[DFT-PBE] Zn2SSe (Pmc21), (010) surface, 6.8 Å film: mean distance to the nearest neighbour = 2.369 Å, distance between the film's outermost nuclei = 4.985 Å, shortest distance between two atoms = 2.334 Å
[DFT-PBEsol] CdMnTe₂ (P3m1), (112̄0) surface, 4.5 Å film (remark: not the ground state): mean distance to the nearest neighbour = 2.672 Å, distance between the film's outermost nuclei = 2.848 Å, shortest distance between two atoms = 2.647 Å
[DFT-r2SCAN] chalcopyrite ZnSnSb₂, (110) surface, 4.4 Å film: mean distance to the nearest neighbour = 2.667 Å, distance between the film's outermost nuclei = 2.974 Å, shortest distance between two atoms = 2.602 Å
[DFT-PBEsol] Ta₂O₅ (Pmmn), (010) surface, 19.5 Å film: mean distance to the nearest neighbour = 1.928 Å, distance between the film's outermost nuclei = 17.50 Å, shortest distance between two atoms = 1.879 Å